- BaY2Si2S8 (Cc): DFT-r2SCAN second-order elastic constant C11 65.2 GPa, second-order elastic constant C12 27.2 GPa, second-order elastic constant C13 31.5 GPa, second-order elastic constant C22 65.5 GPa, second-order elastic constant C23 34.0 GPa, second-order elastic constant C33 89.1 GPa
- ordered LaCuSn0.5Si0.5 (P-6m2): DFT-r2SCAN second-order elastic constant C11 144 GPa, second-order elastic constant C12 51.7 GPa, second-order elastic constant C13 59.4 GPa, second-order elastic constant C33 86.9 GPa, second-order elastic constant C44 43.5 GPa